First-principles data

## Hg3Pb [Pm-3m]
r2SCAN meta-GGA results
calculated band gap E_g: 0.00 eV

## orthorhombic Li2MgHfO4 [No. 44]
GW (G₀W₀@r2SCAN) results
calculated band gap E_g: 6.34 eV

## tetragonal Ag3SbTe4 [No. 121]
r2SCAN meta-GGA results
calculated band gap E_g: 0.00 eV

## hexagonal RaAgAu [No. 187]
DFT (PBEsol) results
logarithmically averaged phonon energy ħω_log: 6.4 meV
λ⟨ω²⟩: 13 meV²